First-principles data

r²SCAN+rVV10 run on trigonal rubidium potassium protactinium bromide RbKPaBr6 [P-31c] finished: magnetic moment per atom = 0.11 μ_B/atom
r²SCAN+U run on monoclinic CrVO4 (chromium vanadate) [P2/c] finished: magnetic moment per atom = 0.00 μ_B/atom
r2SCAN meta-GGA run on orthorhombic GdSi3N5 [P2_12_12_1] finished: magnetic moment per atom = 0.78 μ_B/atom
r2SCAN meta-GGA run on orthorhombic Ni14IrGa intermetallic [Amm2] finished: magnetic moment per atom = 0.62 μ_B/atom
r2SCAN meta-GGA run on La2MnRu2 [Immm] finished: magnetic moment per atom = 0.00 μ_B/atom
r²SCAN+U run on Sr2YCu2FeO7 [Ima2] finished: magnetic moment per atom = 0.00 μ_B/atom
r2SCAN meta-GGA run on orthorhombic Co2Ir intermetallic [Immm] finished: magnetic moment per atom = 1.63 μ_B/atom
r²SCAN+rVV10 run on BaLaRh2Sb2 [P-3m1] finished: magnetic moment per atom = 0.00 μ_B/atom